NaMgF3 [Pnma], (001) surface, 10.7 Å film; r2SCAN+rVV10; electron affinity: 1.60 eV
HfO2 [P42/nmc], (100) surface, 9.0 Å film; optB88-vdW; electron affinity: 2.11 eV [experiment: HfO2 (phase not stated): electron affinity 2.5 eV]
tetragonal Mg2ZnO3(0 0 1) [I4/mmm], 12.7-Å-thick slab; PBE; electron affinity: 2.26 eV
rhombohedral Al2NP(11-20) [R3m], 3.4-Å-thick slab; PBE; electron affinity: 3.22 eV
CdCl2-type CdBr2 [R-3m], sheet, 1 layer; HSEsol; electron affinity: 3.62 eV
rhombohedral RbYS2(11-20) [R-3m], 4.1-Å-thick slab; HSE06@PBE; electron affinity: 1.85 eV
monoclinic Pb4SSe2Te(1 0 0) [C2/m], 21.3-Å-thick slab; PBE0@PBE; electron affinity: 4.07 eV
HfZrO4, (010) film, about 10 Å thick (on the ordered crystal's own axes); PBEsol; electron affinity: 3.71 eV
InN, (11-20) thin film, thickness ≈ 7 Å, Sc substituted for the outermost In; PBE; electron affinity: 2.06 eV
chalcopyrite AgGaTe2(1 1 0), 11.1-Å-thick slab; r2SCAN+D3(BJ); electron affinity: 3.85 eV
rhombohedral ZnSnS2 [R3m], nanosheet, 4-layer slab; rev-vdW-DF2 (remark: doubtful); electron affinity: 4.59 eV
Cd2SnO4 [Pbam], (010) surface, 5.0 Å film; LDA; electron affinity: 5.14 eV